AlB2-type TaB₂ (space group No. 191) by revTPSS -> net magnetic moment 0.00 μB per atom